Calculated properties

r²SCAN gives a Ga atom (bonded to 5 O; 3.64 Å from the defect) (the lower in coupling of 2 such) at interstitial H (charge +1; as a hydroxyl; nearest metals Ga at 2.4 Å, Ga at 2.4 Å, Ga at 2.8 Å, Zn at 2.9 Å and Ga at 3.0 Å) in non-crystalline In–Ga–Zn oxide with [In]:[Ga]:[Zn] = 1:4:1 (remark: such values missed their lab check; a learned potential made the glass) a C_Q (e²qQ/h) of ⁷¹Ga of -18.2 MHz and a quadrupolar asymmetry of 0.78. LAK on r²SCAN geometries gives a Ga atom (bonded to 5 O; 3.39 Å from the defect) at an O vacancy holding one H (charge -1; as H on metal; the missing O was bonded to 1 In and 3 Ga; nearest metals Ga at 1.4 Å, Ga at 2.0 Å, Ga at 2.3 Å, In at 3.1 Å and Ga at 3.3 Å) in indium gallium oxide (amorphous, 1 In per 2 Ga) (remark: such values missed their lab check; a learned potential made the glass; metals trap two of the electrons, and in HSE06 such forms are almost never as stable as charge +1) a C_Q (e²qQ/h) of ⁷¹Ga of 18.0 MHz. r²SCAN gives a Ga atom (bonded to 5 O; 3.79 Å from the defect) at interstitial H (charge -1; as a hydroxyl; nearest metals Ga at 2.4 Å, Ga at 2.5 Å, Zn at 2.8 Å, Ga at 2.9 Å and Ga at 3.0 Å) in gallium zinc oxide (amorphous, 5 Ga per 1 Zn) (remark: such values missed their lab check; a learned potential made the glass; metals trap two of the electrons; includes a lasting rearrangement of the glass) a C_Q (e²qQ/h) of ⁷¹Ga of 18.6 MHz and a quadrupolar asymmetry of 0.77. LAK on r²SCAN geometries gives a Ga atom (bonded to 4 O; 4.00 Å from the defect) at an O vacancy holding two H (charge 0; as two H on metals; the missing O was bonded to 2 Ga and 2 Zn; nearest metals Ga at 2.2 Å, Ga at 2.4 Å, Zn at 2.5 Å, Zn at 2.6 Å and Ga at 3.6 Å) in gallium zinc oxide (amorphous, 2 Ga per 1 Zn) (remark: such values missed their lab check; a learned potential made the glass; the sign means little, as η is near 1) a C_Q (e²qQ/h) of ⁷¹Ga of 11.4 MHz. r²SCAN predicts that a Ga atom (bonded to 3 O and 1 H; to 4 O without the defect; 1.68 Å from the defect) at an O vacancy holding two H (charge 0; as two H on metals; the missing O was bonded to 3 Ga; nearest metals Ga at 1.9 Å, Ga at 2.0 Å, Ga at 2.1 Å, Ga at 3.7 Å and Ga at 3.9 Å) in indium gallium oxide (amorphous, 1 In per 5 Ga) (remark: such values missed their lab check; a learned potential made the glass) has a C_Q (e²qQ/h) of ⁷¹Ga of -23.5 MHz and a quadrupolar asymmetry of 0.62. r²SCAN gives a Ga atom (bonded to 5 O; to 6 O without the defect; 1.86 Å from the defect) at an O vacancy (charge +2; the missing O was bonded to 3 Ga; nearest metals Ga at 1.9 Å, Ga at 1.9 Å, Ga at 2.0 Å, Ga at 3.1 Å and Ga at 3.2 Å) in amorphous Ga2O3 (remark: such values missed their lab check; a learned potential made the glass) a C_Q (e²qQ/h) of ⁷¹Ga of 19.1 MHz and a quadrupolar asymmetry of 0.40.